We ran GGA-PBE on Si5C4Ge in P1 and found that its cell volume per atom is 12.6 Å³/atom. When PbGe(1 1 0) surface in F-43m (d_slab = 11.4 Å) is calculated with WC (remark: doubtful: it includes the strain energy of another functional's geometry), the E_surf is 0.60 J/m2. When Si2CGe in Cm is calculated with GGA-PBE, the N(E) within ~0.4 eV of E_F is 0.123 states/eV per atom. We ran HSE06@PBE on β-sodium tetrathioantimonate(0 0 1) surface (d_slab = 7.1 Å) and found that its calculated E_gap is 3.31 eV.